Calculated properties

crystal	case	functional	remark	result
low-cristobalite SiO2(101) (single-silanol coverage: 4.9 nm⁻²)	band of the torsion of OH bonded to Zr (one mode per cell) at the reacting site before the step Zr-O-H* + Hf(NMe2)4 → Zr-O-Hf(NMe2)3* + HNMe2 (earlier: ZrCl4 binds at O-H and loses Cl as HCl, then H2O replaces the grafted group's Cl with OH, releasing HCl (three times)), cell area 1.6 nm²	DFT (PBEsol)	not checked against measurements; less sure, as it couples to atoms that were held	infrared intensity (per cell, field normal to the surface) 9.6 km/mol
otherwise H-terminated Si(110)	band of the bend of GeH bonded to three Si (2 modes per cell) at the reacting site before the step Cl* + H* → HCl(g) (at two top atoms that face each other across a trough (Ge-Cl and Ge-H)), cell area 1.3 nm²	rev-vdW-DF2	not checked against measurements	infrared intensity (per cell, field normal to the surface) 1.2 km/mol
amorphous InGaZnO4 with 6.9 OH/nm²	band of the symmetric Si-O stretch of O bonded to Ga and Si (mixed with the Ga-O stretch of O bonded to Ga and Si; one mode per cell) at the reacting site after the step O-H* + O-SiH2(NEt2)* → (O)2SiH2* + HNEt2 (earlier: SiH2(NEt2)2 binds at O-H and loses NEt2 as HNEt2), cell area 1.2 nm²	DFT (PBEsol)	not checked against measurements; one small patch, and a learned potential made the glass; the product may have lower forms	infrared intensity (per cell, field normal to the surface) 7.4 km/mol
AlN(10-10), with one NH2 on each top Al and one H on each top N	band of the bend of NH bonded to Al and Hf (mixed with the bend of NH bonded to three Al; the higher in wavenumber of 2 such; one mode per cell) at the reacting site before the step N-H* + N-Hf(NH2)3* → (N)2Hf(NH2)2* + NH3 (earlier: HfCl4 binds at N-H and loses Cl as HCl, then NH3 replaces the grafted group's Cl with NH2, releasing HCl (three times)), 0.9 nm² cell	rev-vdW-DF2	not checked against measurements	infrared intensity (per cell, field normal to the surface) 72 km/mol
ruthenium(0001) carrying a quarter monolayer of oxygen in hcp hollows, (2×2)	band of the antisymmetric C-H stretch of CH3 bonded to O (2 modes per cell) at the reacting site after the step MeOH → OMe* + H* (MeOH dissociates at a bond to H), cell area 1.0 nm²	rev-vdW-DF2	not checked against measurements; the product may have lower forms	infrared intensity (per cell, field normal to the surface) 0.1 km/mol
(0001) surface of β-Si3N4 bearing 6.0 NH2 and 6.0 NH per square nanometer	band of the antisymmetric N-H stretch of weakly hydrogen-bonded NH2 bonded to Hf and Si (the higher in wavenumber of 2 such; one mode per cell) at the reacting site after the step N-H* + N-Hf(NH2)3* → (N)2Hf(NH2)2* + NH3 (earlier: HfCl4 binds at N-H and loses Cl as HCl, then NH3 replaces the grafted group's Cl with NH2, releasing HCl (three times)), cell area 1.5 nm²	DFT (PBEsol)	not checked against measurements; the product may have lower forms; rough, from few k-points	infrared intensity (per cell, summed over both in-plane directions) 42 km/mol
amine-functionalized monoclinic HfO2(001) (3.8 bridging NH2 per nm², 3.8 bridging OH per nm²)	band of the antisymmetric N-H stretch of NH2 bonded to two Hf (2 modes per cell) at the reacting site before the step N-H* + MoO2Cl2 → N-MoO2Cl* + HCl, cell area 1.1 nm²	DFT (PBEsol)	not checked against measurements	infrared intensity (per cell, field normal to the surface) 3.7 km/mol
Ge(111), with one H on each top Ge atom	band of the rock of CH3 bonded to Si (mixed with the antisymmetric Si-C stretch of CH3 bonded to Si; the 2nd highest in wavenumber of 3 such; 2 modes per cell) at the reacting site after the step Ge-H* + SiMe3(NMe2) → Ge-SiMe3* + HNMe2, 1.2 nm² cell	r2SCAN+rVV10	not checked against measurements; the product may have lower forms	infrared intensity (per cell, field normal to the surface) 0.0 km/mol